Computed values

Bi3PbIn4 (I4/mcm) was studied in r2SCAN+rVV10, where its width of hyperbolic range equals 0.00 eV and its mean interband ε2 from 800 to 2500 nm equals 101.
CoPTe (Pca21) was studied in r2SCAN, where its distance to the next valence band equals 0.19 eV.